DFT results

Task: estimate the r²SCAN result for neutral Hg_Ba in Ba2CuHgO4 in P4/mmm (periodic cell with 32 atoms).
Answer: density of states within about 0.4 eV of the Fermi level 0.120 states/eV per atom

Task: estimate the PBEsol result for As3P2SbSc6 in P-1.
Answer: density of states within about 0.4 eV of the Fermi level 0.180 states/eV per atom

Q: What does PBEsol give for a (110) film of Sc4Ru3Si (about 9 Å thick (on the ordered crystal's own axes), with Ni for the outermost Ru)?
A: The theoretical band gap is 0.00 eV.

Q: What does HSE06 give for the (010) face of AgInSe3Zn in Cm (thickness t = 8.3 Å)?
A: The theoretical smallest direct gap is 2.120 eV.

Task: estimate the r²SCAN result for the (001) face of Ge3Pd2 in Pnma (thickness t = 6.3 Å).
Answer: density of states within about 0.2 eV of the Fermi level 0.451 states/eV per atom

Q: What does r²SCAN+SOC give for the (110) face of CGeSi in I41md (thickness t = 3.6 Å)?
A: The density of states within about 0.4 eV of the Fermi level is 0.390 states/eV per atom.

Q: What does r²SCAN give for Zr_Ti in GeIrTi in P63/mmc (on 1 of 12 sublattice sites)?
A: The substitution energy is -0.08 eV.

Q: What does PBEsol give for the (001) surface of ScFe4P2 in P42/mnm (5.3 Å film)?
A: The density of states within about 0.2 eV of the Fermi level is 1.027 states/eV per atom, the spin polarisation near the Fermi level is -21.63 % and the largest spin moment on one atom is 2.024 μB.

Q: What does r²SCAN give for neutral V_Hf (site 1 of 4) in C3Hf4N3Zr2 in Pmm2 (periodic cell with 24 atoms)?
A: The mean outward shift of the defect site's first shell of neighbours is 0.110 Å and the largest shift of a host atom is 0.138 Å.

Q: What does PBEsol give for Cd2Hg2S2SeTe in Amm2?
A: The energy of mixing from Cd4S2SeTe and Hg4S2SeTe in the Amm2 structure is 3.287 meV/atom.

Q: What does PET-MAD-S 1.6 (machine-learned potential) give for BiSb3Te6 in P21/m?
A: The volume is 36.2 Å³/atom.

Task: estimate the PBEsol result for AlB4Cr2V in Pmmm.
Answer: density of states within about 0.4 eV of the Fermi level 0.383 states/eV per atom

Task: estimate the N12 result for a sheet of ZnIn2S4 (remark: doubtful).
Answer: electron affinity 4.05 eV

Task: estimate the HSEsol result for neutral V_Nb in NbO4Ti in Pmma (periodic cell with 24 atoms).
Answer: net spin moment of the cell 1 μB and largest spin moment on one atom 0.422 μB

Task: estimate the HSE06 result for the (100) face of Ni3Rh in Pmmn (thickness t = 8.2 Å) (remark: doubtful: it includes the strain energy of another functional's geometry).
Answer: surface energy 1.26 J/m2

Task: estimate the PBEsol result for a (110) surface slab of Al2NbRh (≈8-Å-thick layer with the outermost Al substituted by Ru, indices in the ordered crystal's lattice basis).
Answer: work function 4.85 eV

Task: estimate the PBEsol result for the (11-20) surface of Bi2SbTe in R-3m (6.9 Å film).
Answer: surface energy 0.45 J/m2

Q: What does r²SCAN give for a neutral Rh vacancy (site 2 of 2) in NbMnRh6 in P4/mmm (32-atom cell, from the pure elements)?
A: The formation energy is 2.35 eV.

Task: estimate the PBEsol result for Cs2FeH6Na in P-3m1.
Answer: lowest optical phonon at the zone centre (negative if imaginary) -1268 cm⁻¹

Q: What does r²SCAN+rVV10+SOC give for the (11-20) face of Ga3InP3Sb in P3m1 (thickness t = 4.0 Å) (remark: doubtful: it includes the strain energy of another functional's geometry)?
A: The surface energy is 0.59 J/m2.

Task: estimate the r²SCAN+rVV10 result for neutral V_Se (site 2 of 4) in a sheet of ordered In0.25Ga0.75Se (periodic cell with 32 atoms) (remark: doubtful).
Answer: ionization energy 5.77 eV

Task: estimate the PBEsol result for the (110) surface of Hf3RuCu2 in P4/mmm (9.1 Å film).
Answer: surface energy 1.90 J/m2

Q: What does MS0 give for Pt_Os in cubic Laves phase Os2Th (on 1 of 16 sublattice sites)?
A: The density of states within about 0.4 eV of the Fermi level is 0.944 states/eV per atom.

Q: What does r²SCAN give for neutral V_Cu in CaCu2Zn9 in P6/mmm (pure-element reservoirs, 36-atom supercell)?
A: The formation energy is 0.80 eV.